First-principles data

compound & space group & system & functional & remark & result \\
\hline
RbYCdAs2 & Cmc2_1 & - & DFT-PBEsol & - & hole effective mass (harmonic mean over directions) 0.415 m0 \\
SnPtSSe3 & Pm & sheet, 4 layers & r²SCAN+rVV10 & - & hole effective mass (harmonic mean over directions) 0.640 m0 \\
WSSe & P-3m1 & sheet, 1 layer & PBE+D3(BJ) & - & hole effective mass (harmonic mean over directions) 0.469 m0 \\
InAl2P2As & P3m1 & - & DFT (LDA) & - & hole effective mass (harmonic mean over directions) 0.236 m0 \\
Mg2Ag4SiGeTe8 & C2 & - & DFT (LDA) & doubtful: the gap is so narrow that the bands may be inverted & hole effective mass (harmonic mean over directions) 0.132 m0 \\
Li6VBr8 & Fm-3m & - & DFT (LDA) & - & hole effective mass (harmonic mean over directions) 4.261 m0; largest atomic spin magnetic moment 2.553 μB \\
MoW3Se6Te2 & - & sheet & DFT-PBEsol & - & hole effective mass (harmonic mean over directions) 0.519 m0; alloy formation energy referenced to the corresponding W2Se3Te and Mo2Se3Te sheets -2.274 meV per atom \\
r-BN & R3m & sheet, 3 layers & DFT (LDA) & - & hole effective mass (harmonic mean over directions) 1.092 m0 \\